crystal  space group  functional  remark  top optical phonon [cm-1]
ZrSn3Se8  P-3m1  PET-MAD-S 1.6+D3(BJ) (machine-learned potential)  without LO-TO splitting  258